Computed values

1. HfZrO4 (HZO) (Pc), Ta(Hf) center, net spin 0 μB at charge -3 and 1 μB at charge -4: DD-r2SCAN (remark: such values missed their lab check) vertical photoionisation energy for electron release from charge state -4 1.74 eV